DFT results

| formula | space group | system | theory | E_form [eV] |
|---|---|---|---|---|
| Sn4Ge2Se3Te3 | Pm, monoclinic | neutral V_Ge (next to 1 Se and 5 Te), relative to the pure elements, supercell of 24 atoms | MACE-MPA-0 (machine-learned potential) | 0.1 |